Simulation summary

Compound  Symmetry  Case  Method  Remark  Result
NbVAu$_{10}$  C2/m  -  r2SCAN  not the ground state  magnetization M 0.11 μ_B/atom
K$_2$MnHgCl$_6$  P-1  (110) slab, film 7.2 angstroms in thickness  HSE06  not the ground state  electron affinity 3.35 eV
OsAlO$_4$  P2$_1$/c  -  PBEsol  doubtful  formation energy per atom -1.87 eV/atom
Ba$_3$SrIn$_4$P$_4$  I4mm  -  PET-MAD-S 1.6 (machine-learned potential)  -  transverse elastic wave velocity in the polycrystal 1.594 km s⁻¹; elastic-constant Debye temperature T$_D$ 167.3 K
AgBiSF$_2$  Cmcm  Sb-for-S substitution (Sb$_{S}$), site fraction 1/6  PBEsol  -  cell spin magnetic moment 1 μB; maximum site-projected spin moment 0.251 μB
Ru$_2$Co$_3$NiAl$_6$  Pmmm  neutral antisite Ni on the Ru sublattice (Ni$_{Ru}$), 24-atom host supercell  HISS  -  N(E) within ~0.4 eV of E$_F$ 0.171 states/eV per atom
HgZn$_3$STe$_3$  Amm2  (010) slab, film 17.0 angstroms in thickness  HISS  -  computed VBM–CBM gap 1.30 eV
Si2C  P2/m  -  SCAN+rVV10  -  N(E) within ~0.4 eV of E$_F$ 0.106 states/eV per atom
CaY2ZrP4  P2/m  -  r2SCAN+D3(BJ)  -  N(E) within ~0.4 eV of E$_F$ 0.136 states/eV per atom
HfAuCuZn  F-43m  -  PBEsol  -  formation energy per atom -0.34 eV/atom
Ta$_3$Nb$_5$C$_6$Si$_2$  P3m1  -  r2SCAN-L  doubtful  N(E) within ~0.4 eV of E$_F$ 0.394 states/eV per atom
Sc2Fe4SiGeC2  Amm2  -  PBEsol  -  V/N 12.1 Å^3/atom